formula, symmetry, case, method, remark, mean electron effective mass [m_e]
Hf2Zr3S10, "C2/m, No. 12", "two-dimensional crystal, 1 layer", vdW-DF-cx, "doubtful: differences from other cells or methods may come from unequal k-meshes, smearings or other settings", 0.51
CaCdI4, P2/m, "sheet, 4 layers", PBE+D3, -, 0.45
Mg2InAl3O8, Cm, -, GGA-PBE, -, 0.33
Sn4Hf3GeN8, "Pm, No. 6", -, optB88-vdW, -, 0.59
SnGeSi2O8, "P1, No. 1", -, GGA-PBEsol, -, 0.69
2H-tungsten disulfide, -, "two-dimensional crystal, 1 layer", rev-vdW-DF2, -, 0.32
2H-MoTe2, P63/mmc, "sheet, 1 layer", rev-vdW-DF2, -, 0.58
MgZnCd4O6, "Cm, No. 8", -, AM05+U, -, 0.11
W2SSe2Te, Cm, "sheet, 1 layer", GLLB-SC, -, 0.42
P-gold(I) bromide, -, "two-dimensional crystal, 3 layers", PBE+D3(BJ), -, 0.65
Zr2Se3S3, "Pm, No. 6", "two-dimensional crystal, 1 layer", PBE+D3(BJ), doubtful, 0.52
InGaSSe, "R3m, No. 160", -, GGA-PBE, -, 0.12
Ge2AsP, Cm, -, PBE+D3, -, 0.13
Cd3SeS2, "Imm2, No. 44", -, r²SCAN, -, 0.13
Cd3CoSe2S2, Amm2, -, GGA-PBE, doubtful: the gap is so narrow that the bands may be inverted, 2.19
α-germanium selenide, -, "two-dimensional crystal, 3 layers", RPBE, doubtful, 0.16